Calculated properties

Q: What does HSE06//r2SCAN+rVV10 give for a single Cr atom adsorbed on monolayer 1T-SnS2 (remark: the same calculation in r2SCAN+rVV10 missed its lab check on barriers)?
A: The ΔE_hop, easy direction is 1.150 eV.

Task: estimate the r²SCAN result for an O atom (bonded to 3 In and 1 Ga; 3.71 Å from the defect) at interstitial H (charge -1; as H on metal; nearest metals In at 1.8 Å, Ga at 1.9 Å, Ga at 2.7 Å, Ga at 3.2 Å and In at 3.2 Å) in amorphous phase of In-Ga-Zn-O with 2:1:1 cation stoichiometry (remark: such values missed their lab check; a learned potential made the glass; the structure isn't a minimum in HSE06; usually not the lowest form at this charge; includes a lasting rearrangement of the glass).
Answer: ¹⁷O quadrupole coupling C_Q (eQV_zz/h) 1.69 MHz and quadrupolar asymmetry 0.23

Task: estimate the r²SCAN result for an O atom (bonded to 1 In and 2 Ga; 3.79 Å from the defect) at interstitial H (charge -1; as H on metal; nearest metals Ga at 1.7 Å, In at 1.8 Å, Ga at 2.3 Å, In at 2.8 Å and Ga at 3.6 Å) in amorphous InGaO_x (In/Ga = 1/5) (remark: not checked against measurements; a learned potential made the glass; usually not the lowest form at this charge; without the cell's charged background, about 0.2 eV higher per unit of positive charge; with the core hole its sign may differ).
Answer: O 1s binding energy shift in the initial-state approximation, relative to the O mean in the pristine film 0.10 eV and initial-state ΔBE(O 1s) vs. the same atom without the defect 0.19 eV

Task: estimate the r2SCAN+rVV10 result for the reaction B-O + HBr → B-Br + H-O of one molecule with one B-O bond in B/P co-doped amorphous silica (3 B and 2 P per 14 Si, Si28B6P4O75 supercell) (product structure for a typical bond of length 1.36 Å, where the B under attack has 3 O neighbors and the departing O has 1 B and 1 Si, at 137° to the bond) (remark: the glass is a bond-switching model; the attacked bond doesn't fully break).
Answer: Bader charge on B at the site of attack 2.28 e, Bader effective charge of the departing O atom -1.54 e, QTAIM charge of the molecule's Br atom -0.62 e and QTAIM charge of the transferred H atom 0.68 e